crystal & space group & case & functional & remark & result \\
\hline
Zr$_4$Si$_2$CN & P$\bar{3}$m1 & ε$_{biax}$ = -0.75% in the (0001) plane & MACE-MPA-0 (machine-learned potential) & - & strain energy 1.554 meV atom⁻¹; mean biaxial stress (tension positive) -2.053 GPa \\
BaSrLaRuO$_6$ & R3 & +1.5% [11$\bar{2}$0] uniaxial strain & r²SCAN+rVV10 & not the ground state & theoretical VBM–CBM gap 1.03 eV \\
ScMnFe2Co2 & Imm2 & - & r²SCAN+rVV10 & - & formation energy per atom -0.24 eV per atom \\
LuNbGe$_4$ & Amm2 & in the unit cell of LuHfGe$_4$ & r²SCAN & without LO-TO splitting & highest Γ-point phonon frequency 226 1/cm \\
Mg2CdZnO4 & P-4m2 & - & PBEsol & - & electron effective mass m* 0.24 m₀ \\
Zr$_2$Ge & P4/nmm & - & r²SCAN+SOC & - & formation energy per atom -0.74 eV per atom \\
Zn$_3$SeTe$_2$ & P3m1 & - & PET-OMat-S (machine-learned potential) & - & bulk modulus B 45 GPa \\
Au$_2$AgZn & P4/mmm & at 6 gigapascals & r²SCAN & doubtful: two programs disagree under PBEsol & length of lattice vector a 2.972 angstrom; c 7.171 angstrom \\
Sn$_5$CdSe$_6$ & C2/m & - & PET-MAD-S 1.6 (machine-learned potential) & without LO-TO splitting & highest Γ-point phonon frequency 144 1/cm \\
MgLa$_2$InN & P4/mmm & - & PBEsol & - & average volume per atom 23.2 Å³ per atom \\
B$_2$CuZr$_2$ & Cmmm & - & r²SCAN & - & N(E) within ~0.2 eV of E$_F$ 0.451 states/eV per atom; free-carrier plasma energy averaged over all directions 4.271 eV; direction-averaged ρλ 13.19 10⁻¹⁶ Ω m² \\
TiNb$_5$ & Cmmm & at 7.5 gigapascals & r²SCAN & - & length of lattice vector a 4.581 angstrom; lattice parameter b 13.75 angstrom; c 3.258 angstrom; density 8.295 g/cm3; mean distance to the closest neighbouring atom 2.790 angstrom; shortest Ti–X distance (X in the first shell) 2.810 angstrom \\
ScVO$_3$ & R3c & - & HSE06 & - & formation energy per atom -3.24 eV per atom \\
RbKLi2Te2 & P4mm & - & r²SCAN & - & formation energy per atom -1.27 eV per atom \\
ordered Mg$_{0.5}$Zn$_{0.5}$S & I$\bar{4}$2d & - & HISS & - & theoretical VBM–CBM gap 4.51 eV \\
BeCN$_2$ & I$\bar{4}$m2 & - & PBEsol & - & electron effective mass m* 0.75 m₀ \\